DFT results

TiSi3C4 (Pmm2, no. 25) (+1% biaxial strain in the (001) plane) was studied in LDA, where its energy difference ΔE with respect to the unstrained lattice equals 2.278 meV/atom and its half-trace of the in-plane stress tensor (compression negative) equals 3.382 GPa. Zr3SeS5 (R3) (+1% biaxial strain in the (0001) plane) was studied in PET-OMAD-S+D3(BJ) (machine-learned potential), where its energy difference ΔE with respect to the unstrained lattice equals 1.981 meV/atom and its half-trace of the in-plane stress tensor (compression negative) equals 1.496 GPa. Zn2SnSiAs4 (I-42m, no. 121) (+0.8% biaxial strain in the (001) plane) was studied in r2SCAN, where its energy difference ΔE with respect to the unstrained lattice equals 1.014 meV/atom and its half-trace of the in-plane stress tensor (compression negative) equals 0.860 GPa. intermetallic HfAu4 (I4/m, no. 87) (+1% uniaxial strain along [001]) was studied in PET-OMat-S (machine-learned potential), where its energy difference ΔE with respect to the unstrained lattice equals 0.277 meV/atom and its uniaxial normal stress (compression negative) equals 0.506 GPa.